amorphous InGaZnO_x (In/Ga/Zn molar ratio 1/2/1), Zn atom (bonded to 4 O; 2.53 Å from the defect) at interstitial H (charge -1; as a hydroxyl; nearest metals Zn at 2.5 Å, Zn at 2.5 Å, Ga at 2.6 Å, Ga at 2.6 Å and Ga at 2.9 Å)
functional: LAK on r2SCAN geometries
remark: such values missed their lab check; a learned potential made the glass; metals trap two of the electrons, and in HSE06 such forms are almost never as stable as charge +1; includes a lasting rearrangement of the glass; the sign means little, as η is near 1
quadrupole coupling C_Q of ⁶⁷Zn: 20.2 MHz

amorphous Al2O3 with no surface termination, one impact of a neutral 15 eV Ar atom, along the normal, targeting a point 0.1 Å from the highest Al, on a line 0.10 Å from Al 0.5 Å below the top and 1.69 Å from O at the top, slab at 0 K
functional: r2SCAN molecular dynamics
remark: not checked against measurements; the total energy wasn't well conserved; one trajectory, not a mean; a learned potential made the glass
kinetic energy of the reflected Ar: 1.21 eV
share of its energy that the reflected Ar keeps: 8.1 %